At the r2SCAN level, SrIrPdAl2 (space group P4/nmm, No. 129) shows an average Bader charge of Sr of 1.39 e, an average Bader charge of Ir of -3.20 e, an average Bader charge of Pd of -1.61 e and an average Bader charge of Al of 1.71 e. According to r2SCAN, CrFeB (space group C2/m, No. 12) has an average Bader charge of Cr of 0.77 e, an average Bader charge of Fe of 0.12 e and an average Bader charge of B of -0.88 e. According to r2SCAN+rVV10, TlIn2TaCl8 (space group P-1, No. 2) has an average Bader charge of Tl of 0.79 e, an average Bader charge of In of 0.81 e, an average Bader charge of Ta of 2.57 e and an average Bader charge of Cl of -0.62 e. At the r2SCAN level, Li4Yb3Ge2N6 (space group C2/m, No. 12) shows an average Bader charge of Li of 0.86 e, an average Bader charge of Yb of 1.47 e, an average Bader charge of Ge of 1.79 e and an average Bader charge of N of -1.90 e. According to r2SCAN, Sc6Os7Al16 (space group Fm-3m, No. 225) has an average Bader charge of Sc of 1.48 e, an average Bader charge of Os of -5.20 e and an average Bader charge of Al of 1.72 e. According to r2SCAN+U, Sn2MoO6 (space group P321) has an average Bader charge of Sn of 2.60 e, an average Bader charge of Mo of 2.40 e and an average Bader charge of O of -1.27 e. At the r2SCAN level, Na2Ti4O9 (sodium tetratitanate) (space group C2/m, No. 12) shows an average Bader charge of Na of 0.90 e, an average Bader charge of Ti of 2.30 e and an average Bader charge of O of -1.22 e. At the r2SCAN level, Y2Ni4CuGe3 (space group P-4m2) shows an average Bader charge of Y of 1.77 e, an average Bader charge of Ni of -0.49 e, an average Bader charge of Cu of -0.22 e and an average Bader charge of Ge of -0.45 e. According to r2SCAN+rVV10, La6RuBi2 (space group P-62m, No. 189) has an average Bader charge of La of 0.91 e, an average Bader charge of Ru of -2.07 e and an average Bader charge of Bi of -1.71 e. At the r2SCAN+U level, Sr2TiF7 (space group P21/c, No. 14) shows an average Bader charge of Sr of 1.74 e, an average Bader charge of Ti of 2.20 e and an average Bader charge of F of -0.81 e. At the r2SCAN level, Rh3Zn2 (space group P4/mmm, No. 123) shows an average Bader charge of Rh of -0.31 e and an average Bader charge of Zn of 0.46 e. According to r2SCAN, La2AuGa12 (space group P4/nbm, No. 125) has an average Bader charge of La of 1.44 e, an average Bader charge of Au of -1.17 e and an average Bader charge of Ga of -0.14 e. According to r2SCAN, Y2PdSi3 (space group Imm2) has an average Bader charge of Y of 1.71 e, an average Bader charge of Pd of -1.38 e and an average Bader charge of Si of -0.68 e. According to r2SCAN, Mg3ZrPd4 (space group P4/mmm, No. 123) has an average Bader charge of Mg of 1.58 e, an average Bader charge of Zr of 1.49 e and an average Bader charge of Pd of -1.56 e. According to r2SCAN, Pb(PF6)Br (space group P1, No. 1) has an average Bader charge of Pb of 1.46 e, an average Bader charge of P of 3.99 e, an average Bader charge of Br of -0.55 e and an average Bader charge of F of -0.82 e. According to r2SCAN, La5Ni2Al (space group I4/mcm, No. 140) has an average Bader charge of La of 0.90 e, an average Bader charge of Ni of -1.42 e and an average Bader charge of Al of -1.66 e.